[r2SCAN] low-density amorphous structure of InGaZnO₄ at 5.53 grams per cubic centimetre, Zn atom (bonded to 4 O; 3.97 Å from the defect) at an O vacancy (charge 0; the missing O was bonded to 1 Ga and 2 Zn; nearest metals Zn at 1.7 Å, Ga at 1.9 Å, Zn at 2.5 Å, Zn at 3.3 Å and Ga at 3.8 Å) (remark: not checked against measurements; a learned potential made the glass; it may ionize in a larger cell; with the core hole its sign may differ): initial-state Zn 1s core-level binding energy shift relative to the Zn average in the defect-free film = -0.10 eV, ΔEB(Zn 1s, initial state) with respect to the same site in the defect-free cell = 0.04 eV